Calculated properties

low-cristobalite SiO$_{2}$(101) with 4.9 NH$_{2}$ per square nanometre, etch step (*O)3Si(OH) + H2O(g) → (*O)2Si(OH)2 + *OH (H2O breaking the Si-O back bond, with a neighbouring group of the surface as the proton's relay), 1.63 nm² cell by transition-state theory on r2SCAN+rVV10 (remark: this method missed its lab check on barriers; a higher saddle may lie on the way; the surface is metastable, as it has a lower form) → log10 of the rate of crossing the barrier in s⁻¹ (from the gas at 1 Torr, per free site, 25 °C) -17.5, log10 of the rate of crossing the barrier in s⁻¹ (from the gas at 1 Torr, per free site, 250 °C) -9.2, log10 of the rate of crossing the barrier in s⁻¹ (from the gas at 1 Torr, per free site, 600 °C) -4.7, log10 of the rate constant of crossing the barrier in s⁻¹ (from the adsorbed state, 25 °C) -15.2, log10 of the rate constant of crossing the barrier in s⁻¹ (from the adsorbed state, 250 °C) -3.2, log10 of the rate constant of crossing the barrier in s⁻¹ (from the adsorbed state, 600 °C) 3.2
Ge(111) capped by a monolayer of H, one on each topmost Ge, etch step (*Ge)3Ge(CH3) + HCl(g) → (*Ge)2GeCl(CH3) + *GeH (HCl breaking the Ge-Ge back bond), 1.25 nm² cell by transition-state theory on HSE06-D3(BJ)//r2SCAN+rVV10 (remark: r2SCAN+rVV10 missed its lab check on barriers; a lower path may exist) → log10 of the rate of crossing the barrier in s⁻¹ (from the gas at 1 Torr, per free site, 25 °C) -25.5, log10 of the rate of crossing the barrier in s⁻¹ (from the gas at 1 Torr, per free site, 250 °C) -13.4, log10 of the rate of crossing the barrier in s⁻¹ (from the gas at 1 Torr, per free site, 600 °C) -6.8, log10 of the rate constant of crossing the barrier in s⁻¹ (from the adsorbed state, 25 °C) -19.6, log10 of the rate constant of crossing the barrier in s⁻¹ (from the adsorbed state, 250 °C) -6.3